| Formula | Symmetry | Functional | Remark | Result |
|---|---|---|---|---|
| CdFe$_{16}$Ge$_7$O$_{32}$ | Cm | r²SCAN+U | the magnetic order is undecided | largest atomic magnetic moment 3.89 μB; magnetisation μ$_{0M}$ 0.65 T; energy of the lowest non-ferromagnetic order relative to the ferromagnetic state -12 meV per magnetic atom |
| Cs$_3$BAs$_2$ (021) surface | C2/c | r²SCAN+rVV10 | - | surface energy per unit area 0.31 J/m² |